1. FeIr2Pd (space group R-3m): DFT-PBEsol (remark: without LO-TO splitting) top optical phonon 311 cm-1
2. Zr3Au2Zn4 (space group No. 12): PET-OMat-S (machine-learned potential) (remark: without LO-TO splitting) top optical phonon 203 cm-1
3. MgAg2SiTe4 (space group No. 121): PET-OMAD-S (machine-learned potential) (remark: without LO-TO splitting) top optical phonon 347 cm-1
4. TaNbCo (space group Fmmm): MACE-MPA-0 (machine-learned potential) (remark: without LO-TO splitting) top optical phonon 248 cm-1
5. CaZnGe (space group No. 189): SevenNet-l3i5 (machine-learned potential) (remark: without LO-TO splitting) top optical phonon 199 cm-1
6. WMo8 (space group No. 139): DFT-PBEsol (remark: without LO-TO splitting) top optical phonon 260 cm-1
7. MnAg3S4 (space group I-42m): SevenNet-0 (machine-learned potential) (remark: without LO-TO splitting) top optical phonon 316 cm-1
8. Co4CuSe8 (space group No. 216): MACE-MPA-0 (machine-learned potential) (remark: without LO-TO splitting) top optical phonon 253 cm-1
9. Pt4NiAu (space group P4/mmm): DFT-PBEsol (remark: without LO-TO splitting) top optical phonon 246 cm-1
10. Ca2LaN2 (space group No. 166): DFT-PBEsol (remark: without LO-TO splitting) top optical phonon 474 cm-1
11. Sc6Se2S3 (space group No. 12): DFT-PBEsol (remark: without LO-TO splitting) top optical phonon 366 cm-1
12. V5Cr4Zn (space group No. 123): DFT-PBEsol (remark: without LO-TO splitting) top optical phonon 344 cm-1
13. In3Sn (space group No. 139): DFT-PBEsol (remark: without LO-TO splitting) top optical phonon 109 cm-1
14. FrZnBi (space group No. 187): DFT-PBEsol (remark: without LO-TO splitting) top optical phonon 160 cm-1
15. Fe5Ni7 (space group No. 12): DFT (r2SCAN) (remark: without LO-TO splitting) top optical phonon 314 cm-1
16. ordered AlP0.2As0.2Sb0.6 (space group No. 44): DFT-PBEsol (remark: without LO-TO splitting) top optical phonon 385 cm-1
17. CsLiI2 (space group P4/nmm): rev-vdW-DF2 (remark: without LO-TO splitting) top optical phonon 335 cm-1
18. V3Mo4 (space group I4/mmm): MACE-MPA-0 (machine-learned potential) (remark: without LO-TO splitting) top optical phonon 300 cm-1
19. Y3Au4Ga2 (space group C2/m): DFT-PBEsol (remark: without LO-TO splitting) top optical phonon 216 cm-1
20. Au6AgIn3 (space group No. 11): DFT-PBEsol (remark: without LO-TO splitting) top optical phonon 174 cm-1
21. TaNi7As2 (space group No. 139): MACE-MPA-0 (machine-learned potential) (remark: without LO-TO splitting) top optical phonon 251 cm-1
22. HfAlC2 (space group No. 123): DFT-PBEsol (remark: without LO-TO splitting) top optical phonon 654 cm-1
23. Y2FeGa6 (space group No. 225): DFT (r2SCAN) (remark: without LO-TO splitting) top optical phonon 259 cm-1
24. ordered NbW0.5Mo1.5 (space group No. 65): PET-OMAD-S (machine-learned potential) (remark: without LO-TO splitting) top optical phonon 256 cm-1
25. CaRh2GaGe (space group No. 129): PET-OMAD-S (machine-learned potential) (remark: without LO-TO splitting) top optical phonon 265 cm-1
26. IrRh2Zn (space group I-4m2): DFT-PBEsol (remark: without LO-TO splitting) top optical phonon 252 cm-1
27. HfTa3WC5 (space group I4mm): PET-OMat-S (machine-learned potential) (remark: without LO-TO splitting) top optical phonon 646 cm-1
28. La6GeTe5 (space group No. 12): MACE-MPA-0 (machine-learned potential) (remark: without LO-TO splitting) top optical phonon 145 cm-1
29. Ba2AuSe (space group No. 59): PET-OMat-S (machine-learned potential) (remark: without LO-TO splitting) top optical phonon 110 cm-1
30. ordered Mg0.2Hg0.8Se0.2Te0.8 (space group No. 44): DFT-PBEsol (remark: without LO-TO splitting) top optical phonon 261 cm-1
31. Ag13In2 (space group P-1): PET-OMAD-S (machine-learned potential) (remark: without LO-TO splitting) top optical phonon 164 cm-1
32. Ta2RuPt (space group No. 12): DFT-PBEsol (remark: without LO-TO splitting) top optical phonon 208 cm-1